Computed values

Calculations on a nanosheet of CuBr (in the CuI lattice) with DFT-HSE06 yield a calculated smallest direct gap of 3.209 eV.
With optB88-vdW, we obtain for trigonal TiCl₂ (P3̄m1) (at a pressure of 1 GPa) a density of states within about 0.2 eV of the Fermi level of 0.679 states/eV per atom.
Calculations on Ni3Cu3In2 (Pmm2) with DFT-r2SCAN yield a volume of 13.2 Å³/atom.
Calculations on monoclinic Mg₂CdSnO₄ (Pm) with rev-vdW-DF2 yield a transverse speed of sound in a polycrystal of 2.637 km/s and an elastic Debye temperature of 375.1 K.
With PBE0@PBE, we obtain for orthorhombic Ge₃Si₃N₈ (Imm2) a calculated band gap of 4.13 eV.
With vdW-DF-cx, we obtain for rhombohedral MgZn₄S₃Se₂ (R3m) (ε_biax = -0.8% in the (0001) plane) a hole mass (harmonic mean over directions) of 0.369 m_e, an energy relative to the unstrained cell of 0.958 meV/atom and a mean in-plane stress, positive in tension of -0.877 GPa.
Calculations on tetragonal Sr₂HfTiO₆ (P4/mmm) (uniaxially strained by -1.5% along [100]) with DFT-PBEsol (remark: doubtful) yield a hole mass (harmonic mean over directions) of 1.192 m_e.
Calculations on Zn2NCl (P3m1) with PET-MAD-S 1.6+D3(BJ) (machine-learned potential) yield an energy of formation of -0.48 eV/atom.
Calculations on CrNiAs2Se6 (C2) (at 4 GPa) with DFT-PBE yield a density of states within about 0.2 eV of the Fermi level of 0.284 states/eV per atom, a spin polarisation near the Fermi level of -2.41 % and a largest spin moment on one atom of 2.366 μB.
Calculations on cubic CaGa₆ (Pm3̄m) with WC yield an energy of formation of 0.20 eV/atom.
With DFT (LDA), we obtain for hexagonal NbW₂Mo₃S₆Se₆ (P6̄2m) (uniaxially strained by +3% along [0001]) (remark: doubtful) a density of states within about 0.4 eV of the Fermi level of 0.205 states/eV per atom.
Calculations on rhombohedral Mg₃ScGaO₆ (R3m) (+0.75% shear, axes [11̄00] and [0001]) with DFT-PBEsol yield a mean electron mass of 0.47 m_e.